Calculated properties

Task: estimate the rev-vdW-DF2 result for the band of the C-H stretch of CH2 bonded to C and N (the higher in wavenumber of 2 such; one mode per cell) at the reacting site after the step O-H* + Hf(NEtMe)4 → O-Hf(NEtMe)3* + HNEtMe on (101) surface of α-cristobalite SiO₂ with 4.9 Q³ silanols/nm² (supercell cross-section 1.6 nm²) (remark: such values missed their lab check in r2SCAN+rVV10; the product may have lower forms).
Answer: harmonic vibrational wavenumber ν̃ 2945 cm-1

Q: What does PBEsol at r2SCAN's lattice give for a vacancy–H defect pair (V_Hf–Hᵢ) in tetragonal hafnium silicate (HfSiO₄) (I4₁/amd) (charge -1, C1 symmetry, local vibrational mode: the highest of 3 found about its light atoms, mainly a stretch of O-H) (remark: further local modes may be missing)?
A: The ω_harm is 3308 cm-1.

Task: estimate the ωB97X-D3(BJ) result for gaseous PtBr(CO)⁺ (singlet, cation of: bromo(carbonyl)platinum).
Answer: harmonic normal-mode frequency no. 1 of 6 counted from the lowest 83 cm-1, harmonic normal-mode frequency no. 2 of 6 counted from the lowest 297 cm-1, harmonic normal-mode frequency no. 3 of 6 counted from the lowest 409 cm-1, harmonic normal-mode frequency no. 4 of 6 counted from the lowest 427 cm-1, harmonic normal-mode frequency no. 5 of 6 counted from the lowest 510 cm-1 and harmonic normal-mode frequency no. 6 of 6 counted from the lowest 2316 cm-1

Q: What does rev-vdW-DF2 give for the band of the C-H stretch of CH3 bonded to N (mixed with the symmetric C-H stretch of CH3 bonded to Si; the 2nd highest in wavenumber of 3 such; one mode per cell) at the reacting site after the step SiMe3(NMe2) → SiMe3* + NMe2* on m-HfO₂(1̄11) surface without adsorbates (supercell cross-section 1.3 nm²) (remark: such values missed their lab check in r2SCAN+rVV10; the product may have lower forms)?
A: The harmonic vibrational wavenumber ν̃ is 2925 cm-1.

Task: estimate the PBEsol result for the band of the antisymmetric B-H stretch of BH2 bonded to two Ge (one mode per cell) at the reacting site after the step B2H6(g) → BH3* + BH3(g) (at the two atoms of one dimer (bare Ge and bare Ge)) on otherwise H-covered Si(001)-2×1, with its top layer of Ge (supercell cross-section 2.4 nm²) (remark: the product may have lower forms).
Answer: harmonic vibrational wavenumber ν̃ 2568 cm-1

Q: What does PBEsol at r2SCAN's lattice give for a C–O defect pair (C_Al–Oᵢ) in alpha-alumina (charge -3, C1 symmetry, local vibrational mode: the 2nd highest of 3, mainly a stretch of O-C) (remark: its lab check passed, but had no case like this)?
A: The ω_harm is 1533 cm-1.

Task: estimate the rev-vdW-DF2 result for the band of the symmetric N-H stretch of weakly hydrogen-bonded NH2 bonded to Si (2 modes per cell) at the reacting site before the step N-H* + SiMe3Cl → N-SiMe2Cl* + CH4 on β-Si₃N₄(0001) covered with NH₂ (6.0 nm⁻²) and NH (6.0 nm⁻²) (supercell cross-section 1.5 nm²) (remark: such values missed their lab check in r2SCAN+rVV10).
Answer: intensity-weighted mean harmonic frequency 3392 cm-1

Task: estimate the PBEsol result for the band of the antisymmetric Si-C stretch of CH3 bonded to Si (mixed with the rock of CH3 bonded to Si; one mode per cell) at the reacting site after the step SiMe3(NMe2) → SiMe3* + NMe2* on bare AlN(10-10) (supercell cross-section 0.9 nm²) (remark: the product may have lower forms).
Answer: harmonic vibrational wavenumber ν̃ 686 cm-1

Q: What does ωB97X-D3(BJ) give for gaseous WHCl⁺ (quartet, cation of: chlorohydridotungsten)?
A: The harmonic normal-mode frequency no. 1 of 3 counted from the lowest is 445 cm-1, the harmonic normal-mode frequency no. 2 of 3 counted from the lowest is 496 cm-1 and the harmonic normal-mode frequency no. 3 of 3 counted from the lowest is 2105 cm-1.

Q: What does RPBE at r2SCAN's lattice give for Hf on In's site next to interstitial O in bixbyite In2O3 (Ia-3) (charge +1, C1 symmetry, local vibrational mode: the 2nd highest of 2, an asymmetric Hf-O-In stretch) (remark: its lab check passed, but had no case like this; may lie within the host's longitudinal optical band)?
A: The ω_harm is 653 cm-1.

Q: What does ωB97X-D3(BJ) give for gaseous RuOI2⁺ (doublet, cation of: diiodooxoruthenium)?
A: The harmonic normal-mode frequency no. 1 of 6 counted from the lowest is 65 cm-1, the harmonic normal-mode frequency no. 2 of 6 counted from the lowest is 85 cm-1, the harmonic normal-mode frequency no. 3 of 6 counted from the lowest is 185 cm-1, the harmonic normal-mode frequency no. 4 of 6 counted from the lowest is 252 cm-1, the harmonic normal-mode frequency no. 5 of 6 counted from the lowest is 337 cm-1 and the harmonic normal-mode frequency no. 6 of 6 counted from the lowest is 1146 cm-1.

Q: What does PBEsol give for the band of the rock of CH3 bonded to N (the 3rd highest in wavenumber of 3 such; 6 modes per cell) at the reacting site after the step O-H* + Hf(NMe2)4 → O-Hf(NMe2)3* + HNMe2 on Ge(100)-(2×1), with one OH and one H on each dimer, and every OH on the same side of the row (1.3 nm² cell) (remark: the product may have lower forms)?
A: The intensity-weighted mean harmonic frequency is 1037 cm-1.